compound, space group, system, functional, result
orthorhombic Cu3 La2 Pt1, "Fmmm, orthorhombic", "Au_Pt, on 1 of 6 sublattice sites", HSE, N(E) within ~0.4 eV of EF 0.522 states/eV per atom
monoclinic Ag1 C1 N1 O1, "P2_1/m, monoclinic", "sheet, 3L", GAM, mh* (harmonic average over directions) 1.717 m₀
FrNaH2, P4/nmm, "(100) surface, 9.0 Å film", PET-MAD-S 1.6 (machine-learned potential), surface formation energy 0.17 J m⁻²
cubic Al1 Y2 Zn1 (110), "Fm-3m, cubic", 5.0 Å thin film, mBEEF, work function 3.45 eV
Sn2Ge5C, Pm, -, r²SCAN, lattice parameter a 6.917 Å; lattice parameter b 3.978 Å; unit-cell parameter c 6.986 Å; crystallographic density Dx 5.636 g/cm³; mean nearest-neighbour distance 2.289 Å; β angle of the conventional unit cell 110.1 °
Ni4 Rh3, -, "(001) film, t_film ≈ 12 Å, surface ∥ parent {100}_cubic, outermost Rh → Co", DFT-LDA, net spin moment 0.96 μ_B/atom
orthorhombic Ag3 Au1 Ba2 Sn4, "C222, orthorhombic", "Cs_Ba, on 1 of 6 sublattice sites", GAM, N(E) within ~0.4 eV of EF 0.522 states/eV per atom
orthorhombic Al3 Cu1 Ru2, "Cmmm, orthorhombic", -, GGA-PBEsol, elastic Debye temperature θD 528.0 K